r²SCAN+rVV10 run on S-adsorbed Ag(111) (θ = 13.9 S/nm², initially adsorbate-free surface), 0.86 nm² cell (remark: a rebuilt layer, which a real surface needn't reach) finished: ⟨q_Bader⟩ before modification, lifted surface Ag bonded to 2 added S = -0.01 e, mean q_Bader(Ag) after modification, lifted surface Ag bonded to 2 added S atoms = 0.32 e, mean length before the modification step of the back bonds to silver that remain intact, at a lifted surface silver atom bonded to 2 of the added sulfur atoms = 2.881 Å, average length of the intact Ag–Ag back bonds after surface modification, for a lifted surface Ag bonded to 2 added S = 2.984 Å
LC-ωPBE-D3(BJ)/SMD//B3LYP-D4 with no outer waters run on aqueous conversion of [Bi(C2H3O2)2(H2O)5]⁺ (distorted dodecahedral, singlet, ligand bound by 3 carboxyl O) to [Bi(C2H3O2)2(H2O)3]⁺ (capped trigonal prismatic, singlet, ligand bound by 4 carboxyl O), balanced by liquid water; ligand, in any protonation state: acetate (remark: not checked against measurements) finished: ΔG°(25 °C) = -24.3 kJ/mol
r²SCAN ΔSCF on r²SCAN+rVV10 geometries run on fluorinated m-HfO2(-111) slab with 18.3 F atoms per nm² of surface, surface Hf atom (bonded to 4 F and 4 O; 2.2 Å below the adsorbate-free surface's top heavy atom) beside intact adsorbed SiH2(NHtBu)2, coverage 0.76 per nm² (remark: its lab check passed, but had no case like this; the surface is metastable, as it has a lower form; its calibration, in a metal, may not carry over; a bond of the surface opens; less sure, as electrons probably drifted into a level that the hole pulls down; less sure for a transition metal in a compound) finished: Hf 4f7/2 binding energy (referenced to the vacuum level of the adsorbate-free surface, calibrated to one measured line) = 24.70 eV
HSE06 + one-dimensional multiphonon theory run on β-Si3N4, Mg-Si pair (Mg_Si–Si_N), on the N site with 3 Si neighbours at a mean 1.73 Å, net spin 1 μB at charge 0 and 0 μB at charge -1, in a metastable form at charge -1 (remark: such values missed their lab check badly, and real capture can be far faster) finished: direct multiphonon electron capture cross-section at 300 K, charge state 0 = 1.6e-18 cm², direct multiphonon electron capture cross-section at 150 K, charge state 0 = 1.2e-18 cm², direct multiphonon electron capture cross-section at 450 K, charge state 0 = 2.8e-18 cm², electron trapping coefficient at 300 K via direct multiphonon emission, trap charge state 0 prior to capture = 2.2e-11 cm³/s, local Arrhenius activation energy of the electron-capture cross-section σn at about 300 K, trap charge 0 before capture = 0.03 eV
LAK on r²SCAN geometries run on amorphous In-Zn oxide (In:Zn = 2:1), Zn atom (bonded to 4 O; 3.61 Å from the defect) (the lower in coupling of 2 such) at an O vacancy (charge 0; the missing O was bonded to 1 In and 3 Zn; nearest metals Zn at 1.9 Å, In at 2.2 Å, Zn at 2.3 Å, Zn at 2.3 Å and In at 3.3 Å) (remark: such values missed their lab check; a learned potential made the glass; includes a lasting rearrangement of the glass; the sign means little, as η is near 1) finished: C_Q(⁶⁷Zn) = 10.5 MHz
r²SCAN ΔSCF on r²SCAN+rVV10 geometries run on (0001)-oriented wurtzite-phase ZnO, surface-hydroxylated to 5.6 bridging OH groups/nm², Cl atom (bonded to Al, and to Zn of the surface; Cl-Al 2.38 Å, Cl-surface Zn 2.30 Å) of intact adsorbed AlCl3, coverage 0.92 per nm² (remark: not checked against measurements; the slab has an unscreened polarization field; partly dissociated, with a bond stretched by over 18%; at best metastable, as a reacted form is lower; a bond of the surface opens) finished: Cl 2p3/2 BE shift (reference: Cl attached to Al in AlCl3 vapor) = -4.32 eV, Cl 2p3/2 CLS in the initial-state approximation, relative to Cl bonded to Al in isolated AlCl3 molecules = -2.67 eV, final-state relaxation contribution to the Cl 2p3/2 chemical shift from chlorine bonded to aluminum in the free AlCl3 molecule = -1.65 eV
r²SCAN on HSE06 geometries run on α-Al2O3 (R-3c), C on O's site next to Zr on Al's site, charge 0, spin 1/2, about C1 symmetry, nucleus: Zr with 5 O at 2.00 to 2.18 Å and 1 C at 2.04 Å, part of the defect, 2.04 Å from the atom with the most spin (remark: the isotropic part is numerically unsure by about 3 MHz; the isotropic part lacks core polarization; in a test radical the isotropic part was over 25% off the all-electron value) finished: a_iso(⁹¹Zr) = -176 MHz
B3LYP-D4/C-PCM run on aqueous cleavage of the Si-H bond of SiH-H on an edge of a ten-atom cage cut from silicon and capped with H, as on a (100) face (a cluster model of silicon) by OH⁻ with N(CH3)4⁺, 3 further explicit waters, etchant at 1 mol/L, its parts already together, associative path (remark: this method missed its lab check; B3LYP-D4 and ωB97M-V disagree, so the saddle may be misplaced) finished: Gibbs free energy rise ΔG (25 °C, between the two barrier-defining points of ωB97M-V) = 86.2 kJ/mol
rev-vdW-DF2 run on the reaction CHCHC* → CHCC* + H* on Si-terminated ZrSi2(021) (axes c < a < b) (remark: not checked against measurements) finished: ΔE_rxn (species adsorbed separately) = 0.22 eV
rev-vdW-DF2 run on clean rutile SnO2(110), ordered monolayer of the alcohol C18H38O (R-OH → RO* + H*, R = octadecyl, H* on a surface anion) (remark: not checked against measurements; sensitive to the slab's thickness; a small difference, which magnifies errors; at one density or more, protons moved, so the layer isn't quite the equation's product) finished: ΔE_rxn per additional molecule for a coverage change from 3.11 to 4.66 nm⁻² (exothermic if negative) = -2.2 eV
r²SCAN+rVV10 run on polar orthorhombic ZrO2 (No. 29) with 1.56% of the anions replaced by C and 1.56% of the O sites vacant to balance charge, stress-free, Zr32CO62 cell, single domain, axis 1 the long one and 3 along the polarization as counted from fluorite (remark: not checked against measurements) finished: stiffness coefficient C44 = 79 GPa, stiffness coefficient C55 = 77 GPa, stiffness coefficient C66 = 108 GPa
r²SCAN+rVV10 run on one N2 molecule on free-standing monolayer h-BN with a four-atom hole (one N and its three neighbours) whose 6 rim atoms each carry one H, in its physisorption well finished: distance between the center of mass and the sheet midplane = 2.49 Å, in-plane separation between the molecular center of mass (COM) and the center of the defect = 1.95 Å, tilt angle θ between the molecular axis and the 2D sheet's normal = 63 degrees, Bader charge of the molecule = -0.01 e, d_min(N_mol–H_sheet) = 2.68 Å, d_min(N_mol–B_sheet) = 3.32 Å
optB86b-vdW run on a parallel bilayer of GaSe in AbbA BccB stacking, at +2% biaxial strain, sites lettered from the bottom, anions in capitals (remark: not checked against measurements; sensitive to the choice of valence shells) finished: van der Waals gap (distance between facing atomic planes) = 3.164 Å
r²SCAN on r²SCAN+rVV10 geometries run on Si0.5Ge0.5(100) slab with one Si-bound OH and one Ge-bound H per dimer, alternating between the two sides of the row, Si atom (in Cl3Si; bonded to 3 Cl, and to O of the surface) of reacted SiHCl3 (split into Cl3HOSi (with OH from the slab, with no bond to the surface) and H (on Si)), coverage 0.82 per nm² (remark: one random arrangement of the alloy; other products may be lower) finished: net Bader charge of the silicon atom in the ground state = 2.99 e, net Bader charge of the core-ionized silicon atom, core-hole charge included = 2.67 e, adsorbate Bader electron gain in the core-hole state (overstates charge transfer) = 0.24
ωB97M-V/C-PCM//B3LYP-D4 run on neutral aqueous hydrolysis of In(OH)2(H2O)–PH2 (a cluster mimicking InP) at the In–P bond, 6 further explicit waters, in pure water, hydrolysis (remark: this method missed its lab check; in ωB97M-V/SMD it lies below a neighboring minimum, so is no barrier from that side; includes the metal's uptake of water; the metal may hold too few waters) finished: Gibbs free energy change ΔG on going from the separated reactants to the second TS (In–P scission) at 25 °C = 2.1 kJ/mol
ωB97X-D3(BJ) run on the transition state of the gas-phase protolysis Al(CH3)2Cl + (CH3)3CNH2 → Al((CH3)3CNH)(CH3)Cl + CH4, singlet path finished: d(Al–C) of the breaking bond = 2.15 Å, Al-C Mayer bond order (breaking bond) = 0.61, d(H–N) of the breaking bond = 1.37 Å, H-N Mayer bond order (breaking bond) = 0.34, bond-forming Al···N distance = 1.89 Å, Mayer's bond order for the nascent aluminum-nitrogen bond = 0.75
TASK run on O vacancy with added 2 H near the interface of SiO2 on the polar faces of 4H-SiC, 0.7 Å into the amorphous SiO2 from interface 2, the C face, (000-1), of 4H-SiC against SiO2 (remark: one site in one model; a metastable level in HSE06; the passivant doesn't stay bonded at the defect; its depth differs with its charge; the same calculation in HSE06 missed its lab check) finished: ε(+2/+1) − E_VBM, 4H-SiC = 1.51 eV
RPBE on r²SCAN geometries run on MoS2, Mo PKA, 2H polytype, bonded to 6 S, 150-atom cell at 0 K, at r2SCAN+rVV10's lattice, kicked about 3° off the line of one of its bonds, away from that neighbour, 42° from pointing at a bonded neighbour, 47° from the c axis, on a line that passes 1.3 Å from the S atom 3.8 Å ahead, one trajectory after a recoil of 27.1 eV (remark: not checked against measurements) finished: total formation energy of the relaxed residual defects = 8.58 eV
DFT-LDA run on GaN in the NaCl (B1) structure containing 12.5% magnesium and 4.17% molybdenum on the metal sites, stress-free, one quasi-random Ga40Mg6Mo2N48 cell (remark: not checked against measurements) finished: cell length a = 4.210 Å
DFT (r2SCAN) run on TiSi (Pnma), Be replacing Si finished: net Bader charge of beryllium = 0.34 e, Be magnetic moment = 0 Bohr magnetons, relaxation volume = -3.1 Å³, minimum Be-Si distance = 2.24 Å, minimum Be-Ti distance = 2.56 Å
harmonic transition-state theory on rev-vdW-DF2 run on splitting of AlH(CH3)* into AlH* + CH3* on the mixed aluminum/ruthenium-terminated RuAl(110) surface (remark: this method missed its lab check on barriers) finished: log10 of the rate constant of the forward reaction in s⁻¹ at 200 °C = -3.5, log10 of the rate constant of the forward reaction in s⁻¹ at 300 °C = -0.8, log10 of the rate constant of the forward reaction in s⁻¹ at 400 °C = 1.0, lg(k_rev/s⁻¹) at 300 °C, site-normalised, unit coverages = 5.5
rev-vdW-DF2 run on uncovered InAs(110), band of the In-N stretch of N bonded to two C and In (mixed with the skeletal bend at N bonded to two C and In; one mode per cell) at the reacting site after the step SiMe3(NMe2) → SiMe3* + NMe2*, 1.6 nm² cell (remark: not checked against measurements; the product may have lower forms) finished: IIR per cell (E ⊥ surface) = 1.4 km/mol
RPBE//r²SCAN+rVV10 run on H-adsorbed Ru(10-10) (θ = 6.5 H/nm², initially adsorbate-free surface), 0.92 nm² cell (remark: its electronic state is in doubt; r2SCAN+rVV10 missed its lab check on level shifts; r2SCAN+rVV10's magnetism here may be an artefact) finished: work function = 5.18 eV, Φ(modified) − Φ(unmodified) = 0.62 eV
hybrid DFT (HSE06) run on rutile GeO2 (P42/mnm), Ga on Ge's site next to Si on Ge's site, in its lowest form at each charge (remark: not checked against measurements) finished: V_rel (q = +1, EF = VBM) = 0.8 Å³, trace of the relaxation volume tensor for q = +1, EF at the CBM = 9.3 Å³
r²SCAN+rVV10 run on single Sr atom on freestanding pristine monolayer HfS2 in the 1T phase, where it lands, in a periodic sheet of 48 atoms (remark: the spin state depends on the k-mesh) finished: highest occupied level relative to vacuum on the atom side = -3.69 eV, LUMO energy relative to the vacuum level on the atom's side = -3.59 eV
r²SCAN on r²SCAN+rVV10 geometries run on non-crystalline Nb2O5, reaction Nb-O + NH3 → Nb-NH2 + H-O of one molecule with one Nb-O bond, at one 2.01 Å bond picked as typical, with the attacked Nb bonded to 5 O, and the leaving O to 3 Nb at angles of 105° and 124° to the bond (remark: the same calculation in r2SCAN+rVV10 missed its lab check on reaction energies; a learned potential made the glass; other bonds change too; the search is unsure in glasses with a metal) finished: ΔE_rxn (vs. free molecule + empty glass, negative = favourable) = 0.73 eV
r²SCAN+rVV10 run on a free-standing (100) film of 6 cation layers cut from body-centred tetragonal (P42/mnm) AlN, indexed on a 5.3 × 5.3 × 3.1 Å cell, 2×1 cell, with 3 H2O taken up on each face per 33 Å² cell (remark: not checked against measurements) finished: surface stress f along the 6.19 Å cell axis (f > 0 for tension) = 0.26 N/m, diagonal component of the surface stress tensor perpendicular to the 6.19 Å lattice vector (tension taken as positive) = 0.70 N/m, surface shear stress magnitude along the 6.19 Å cell vector = 0.09 N/m
HISS run on interstitial hydrogen in amorphous indium germanium oxide (In:Ge = 5:1), Fermi level at the conduction band minimum, against ½H2 (remark: a learned potential made the glass; the activation energy is too high, to judge by measurements on In-Ga-Zn oxides) finished: σ(E_f,min + Em,LR) over samples, q = +1 = 0.14 eV
DFT (PBEsol) run on Zr diffusion along the Σ3 (112)[1-10] symmetric tilt grain boundary in fcc Cu (remark: the same calculation in r2SCAN missed its lab check) finished: energy barrier for migration along [1-10] of the pair formed by Zr on a Cu site and a Cu vacancy = 0.83 eV, energy barrier for migration along [11-1] of the pair formed by Zr on a Cu site and a Cu vacancy = 1.45 eV, Em of the Zr interstitial/interstitialcy along [1-10] = 0.88 eV, Em of the Zr interstitial/interstitialcy along [11-1] = 1.42 eV
DFT-LDA run on BaTiO3-based perovskite alloy with 6 La on the Ba sublattice and 6 Al on the Ti sublattice per 8 formula units, one quasi-random cell, stress-free, space group Ama2, pseudocubic axes a ≤ b ≤ c, single domain at 0 K and fixed strain (remark: not checked against measurements) finished: differential permittivity along a averaged over fields from −1 to +1 MV/cm = 37.6, induced dipole moment per unit volume along a at 1 MV/cm = 3.24 μC/cm2, energy storage density at 1 MV/cm along the a axis = 1.62 J/cm³
DD-r²SCAN run on cubic ZnSe, Fe replacing Zn, net spin 5 μB at charge +1 and 4 μB at charge 0 (remark: such barriers missed their lab check, and real ones can be far lower) finished: classical thermal barrier for hole capture from the 1D configuration-coordinate model, starting charge state 0 = 0.11 eV, Marcus hole-capture barrier, q = 0 = 0.10 eV
HSE06 on r²SCAN geometries run on amorphous Ga-Zn-O with Ga:Zn = 2:1, O atom (bonded to 2 Ga and 1 Zn at 1.82 to 1.97 Å) (the lower in coupling of 2 such), defect-free, quenched sample 8 (remark: such values missed their lab check; a learned potential made the glass) finished: NQCC C_Q for ¹⁷O = 5.33 MHz